First-principles data

Q: What does DFT-r2SCAN give for cubic BeMo in Pm-3m?
A: The spin polarization of the current (negative for minority spin) is 0.00 %, the ħω_p (minimum over directions) is 7.80 eV, the ω<sub>p</sub> (maximum over directions) is 7.80 eV, the ρλ figure of merit is 5.2 10⁻¹⁶ Ω m², the ρ × λ (best axis) is 5.2 10⁻¹⁶ Ω m² and the ρλ along the worst axis is 5.2 10⁻¹⁶ Ω m².

Task: estimate the r2SCAN's bands fitted to HSE06's (with spin-orbit coupling) result for rhombohedral CdInSbTe in R3m.
Answer: HSE06+SOC band gap of the bands used 0.73 eV

Task: estimate the DFT-r2SCAN result for RbHfF5 in Cmce.
Answer: E<sub>f</sub> -3.9 eV/atom

Q: What does r2SCAN+rVV10 give for α-MoSi<sub>2</sub>(101) in I4/mmm?
A: The workfunction is 5.1 eV.
In experiments on MoSi2 (I4/mmm), the work function is 4.5 eV (approximate mid-value of reported values).

Task: estimate the DFT-r2SCAN result for orthorhombic O<sub>13</sub>V<sub>6</sub> in Fmmm.
Answer: spectral bandwidth of optical hyperbolicity 0.45 eV, metric chroma (C*) 18, lightness in CIE L*a*b* colour space 49, a* 18, CIE 1976 colour parameter b* -2 and lowest plasma energy E<sub>p</sub> over electric-field directions 0.03 eV

Task: estimate the DFT-r2SCAN result for rhombohedral C<sub>3</sub>Hf<sub>4</sub>N in R-3m.
Answer: mean atomic volume 12 Å³ per atom

Q: What does DFT-r2SCAN give for rocksalt CHf in Fm-3m?
A: The density ρ is 12.66 g/cm^3, the cohesive energy per atom is 8.07 eV/atom and the D(E<sub>F</sub>) is 0.115 per eV per atom.
In the lab, CHf (Fm-3m) shows a density of 12.7 g/cm³ (ceramic, 298 K) and a cohesive energy of 8.505 eV per atom (NaCl type).

Task: estimate the DFT-r2SCAN result for tetragonal PtSe in P4<sub>2</sub>/mmc (temperature: 300).
Answer: lattice thermal conductivity along the most conductive direction at room temperature (BTE, r2SCAN) 39.53 W/m·K, κ<sub>L</sub> (avg., isotopically pure, 300 K, r2SCAN-BTE) 38.82 W/m·K, 4ph scattering rate Γ<sub>4ph</sub> normalised by the total rate for heat-carrying modes at room temperature (BTE with r2SCAN force constants) 9.0 %, r2SCAN BTE mean free path Λ<sub>50</sub> at 50% thermal conductivity accumulation at room temperature 176.0 nm, r2SCAN phonon thermal conductivity in the a direction at room temperature from Boltzmann transport theory 39.53 W/m·K and κ<sub>lat</sub>,b (300 K, BTE, r2SCAN) 39.53 W/m·K

Task: estimate the DFT-r2SCAN result for monoclinic Cd<sub>2</sub>FeO<sub>6</sub>Sb(010) in P2<sub>1</sub>/c.
Answer: E<sub>surf</sub> 1.3 J/m²

Q: What does DFT-HSE06 give for monoclinic Ga<sub>2</sub>P<sub>4</sub>Sr<sub>3</sub> in C2/c?
A: The calculated band gap is 1.8 eV.

Q: What does r2SCAN+rVV10 give for orthorhombic CoCuSc<sub>2</sub>Sn<sub>2</sub>(010) in Pmc2<sub>1</sub> (remark: perhaps lowered by a distortion)?
A: The E<sub>surf</sub> is 1.6 J/m².

Q: What does DFT-r2SCAN give for D022 Al<sub>3</sub>V in I4/mmm?
A: The mean atomic volume is 14 Å³ per atom.

Task: estimate the DFT-r2SCAN result for Sr2Ca2Sb2O in I4/mmm.
Answer: density ρ 4.40 g/cm^3, formation energy with respect to competing phases -60 meV atom⁻¹ and cohesive energy per atom 4.14 eV/atom

Task: estimate the a learned potential, harmonic, on a structure that the potential relaxed and DFT didn't result for monoclinic Ag<sub>2</sub>GeHgS<sub>3</sub>Se in Cm.
Answer: minimum optical mode frequency at Γ from a machine-learning force field (MLFF, imaginary modes negative) 17 1/cm, ω<sub>max</sub>(Γ) (MLIP, no LO-TO splitting) 396 1/cm, phonon ω<sub>min</sub> over cell-doubling q (ML potential, < 0 if imaginary) 15 1/cm, imaginary soft-mode frequency from an ML potential (most negative value, 0 if none) 0 1/cm, maximum phonon frequency (machine-learning potential) 414 1/cm and first moment of the normalised phonon DOS from a machine-learned potential 170 1/cm

Q: What does DFT-r2SCAN give for Ti5Si3N in P63/mcm?
A: The E<sub>f</sub> is -1.1 eV/atom.

Q: What does DFT-HSE06 give for cubic Ca<sub>6</sub>O<sub>8</sub>Zr in Fm-3m?
A: The lattice thermal conductivity along the a axis at room temperature from the Boltzmann transport equation with HSE06 is 6.93 W/m·K, the κ<sub>L</sub> along b at room temperature (BTE, HSE06) is 6.93 W/m·K, the lattice thermal conductivity along the c axis at room temperature (BTE, HSE06) is 6.93 W/m·K, the mean free path above which phonons carry half of the heat at room temperature (Boltzmann transport, HSE06) is 54.8 nm, the isotopically pure mean κ<sub>L</sub> at room temperature (HSE06, BTE) is 7.00 W/m·K and the four-phonon scattering fraction for heat-carrying phonons at room temperature (BTE, HSE06) is 4.6 %.